According to r2SCAN+rVV10//rev-vdW-DF2, *Al(N(CH<sub>3</sub>)<sub>2</sub>)2Cl → *Al(N(CH<sub>3</sub>)<sub>2</sub>)Cl + *N(CH<sub>3</sub>)<sub>2</sub> over γ-TiAl(110) (Al-terminated) (remark: this method puts whole depositions too far uphill; the slab's lower magnetic state isn't used) has a ΔE<sub>rxn</sub> (species adsorbed separately) of 0.19 eV.